Computed values

GGA-PBEsol run on ordered Ge0.5Si0.5O2 in Pmmm, no. 47 finished: formation energy from the elements = -2.27 eV/atom
r²SCAN run on Al2GeSiO7 in Cm, Fe substituting for Si, 1 in 4 finished: lattice parameter a = 6.377 Å, lattice constant b = 7.825 Å, c-axis lattice parameter = 4.953 Å, mean dopant-site bond length (CN = 4) = 1.754 Å, ΔV_atom/V_atom = 1.245 %